Computed values

When the (110) surface of Tl2Sn2S3 [C2/c] (ending in Tl over S, from the bulk band edges) is calculated with HSE06, the ionisation energy is 4.56 eV.
When the (0001) surface plane of LaTiSbO6 [P-31c] (outermost layer a half-occupied layer of La, subsurface 3 O, from the bulk band edges) is calculated with HSE06, the ionisation energy is 5.78 eV.
When the (11-1) surface plane of Cs3PuO4(OH)2·3H2O [C2/c] (outermost layer H, subsurface 2 Cs, from the bulk band edges) is calculated with HSE06, the ionisation energy is 5.79 eV.
We ran HSE06 on the (001) surface plane of YAgSe2 [P-42_1m] (outermost layer 2 Se, subsurface Y, from the bulk band edges) and found that its ionisation energy is 5.41 eV.
When the (001) surface plane of Ag3SbSe2S2 [C2] (outermost layer a half-occupied layer of Ag, subsurface Se, from the bulk band edges) is calculated with HSE06, the ionisation energy is 5.84 eV.
When the (10-11) surface plane of trigonal magnesium bismuthide (outermost layer Mg, subsurface Bi, from the bulk band edges) is calculated with HSE06, the ionisation energy is 3.65 eV.
When the (100) surface plane of B1 scandium nitride (outermost layer ScN, subsurface ScN, from the bulk band edges) is calculated with HSE06, the ionisation energy is 4.10 eV.
When the (001) surface plane of Ba2Ca(BO3)2 [C2/m] (outermost layer Ba, subsurface 2 O, from the bulk band edges) is calculated with HSE06, the ionisation energy is 5.09 eV.